Calculated properties

With DFT (HSE06), we obtain for CdF4Fe (space group I41/a, no. 88) (start: HSE06) a HSE06 band gap before the G0W0 quasiparticle correction of 2.29 eV.